Simulation summary

monoclinic hafnium dioxide, Lu_Hf, charge +1, spin 1, about C1 symmetry, nucleus: Hf with 7 O at 2.04 to 2.23 Å, 2.14 Å from the atom with the most spin / HSE06 hybrid DFT (remark: a lower, rearranged state exists; the isotropic part lacks core polarization) / isotropic ¹⁷⁷Hf hyperfine coupling a -9.61 MHz / axial ¹⁷⁷Hf hyperfine coupling b (A∥ = a + 2b) -0.40 MHz